[r2SCAN+rVV10] OH-terminated α-cristobalite SiO2(101) with 4.9 single Si-OH groups per nm², band of the O-H stretch of OH bonded to Si (one mode per cell) at the reacting site after the step Zr-O-H* + HfCl4 → Zr-O-HfCl3* + HCl (earlier: ZrCl4 binds at O-H and loses Cl as HCl, then H2O replaces the grafted group's Cl with OH, releasing HCl (three times)), 1.6 nm² per periodic cell (remark: the product may have lower forms): average length of the stretching bonds = 0.962 Å, longitudinal Cartesian force constant between the bonded atoms = 49.9 eV/Å²